Task: estimate the DD-PBE0 on HSE06 geometries result for a Tc-on-Zr substitution in baddeleyite (zirconia) (charge 0, spin 3/2, about C1 symmetry, nucleus: Zr with 7 O at 2.06 to 2.29 Å, 3.36 Å from the atom with the most spin) (remark: hardly checked against measurements for such a metal; the isotropic part is numerically unsure by about 3 MHz; the isotropic part lacks core polarization).
Answer: isotropic ⁹¹Zr HFCC -4.75 MHz

Task: estimate the DD-PBE0 on HSE06 geometries result for a Si-on-Hf substitution neighboring a Ta-on-Hf substitution in ordered Hf0.5Zr0.5O2 (No. 7) (polar orthorhombic phase, Hf and Zr in alternate (001) planes, charge 0, spin 1/2, about C1 symmetry, nucleus: Zr with 7 O at 2.06 to 2.26 Å, 3.35 Å from the atom with the most spin) (remark: hardly checked against measurements for such a metal; this charge is never the stable one; the isotropic part is numerically unsure by about 3 MHz; the isotropic part lacks core polarization).
Answer: isotropic ⁹¹Zr HFCC -7.82 MHz